one H2O molecule on free-standing pristine monolayer InSe by RPBE-D3(0) on r2SCAN+rVV10 geometries (remark: r2SCAN+rVV10 missed its lab check on the few such cases measured; bonds of the sheet break open; an electronic state is unsure; partly strain, at r2SCAN+rVV10's lattice constant) -> E(highest point of passage) − E(well inside the opening) 0.84 eV